First-principles data

Ca4Ni3C5 (C2/m, no. 12); r²SCAN+rVV10; maximum plasma frequency: 2.18 eV; plasma frequency anisotropy ωp,max/ωp,mid: 1.4
ZrRuSi (P-62m, no. 189); r²SCAN+rVV10; maximum plasma frequency: 6.39 eV; plasma frequency anisotropy ωp,max/ωp,mid: 3.0
YHg2 (P6/mmm, no. 191); r²SCAN+rVV10; maximum plasma frequency: 6.65 eV; plasma frequency anisotropy ωp,max/ωp,mid: 1.5
NaLaRhH6 (F-43m, no. 216); r²SCAN+rVV10; maximum plasma frequency: 2.83 eV; plasma frequency anisotropy ωp,max/ωp,mid: 1.0